We ran transition-state theory on HSE06-D3(BJ)//r2SCAN+rVV10 on the reaction O-H* + MoO2Cl2 → O-MoO2Cl* + HCl at a full inhibitor layer of ethanol (bound by EtOH + OH* → C2H5O* + H2O; 3.4 per nm²), less one molecule per cell, on amorphous MoO₃, OH coverage 4.1 nm⁻² (native MoOx model) (in-plane cell area 1.46 nm², pressure of the gas 10 Pa) (remark: not checked against measurements; from a constrained structure, not a true saddle; one patch of a glass that a learned potential made; with estimated vibrations) and found that its log10 of the forward rate constant from the adsorbed state (s⁻¹) at 400 °C is 7.0.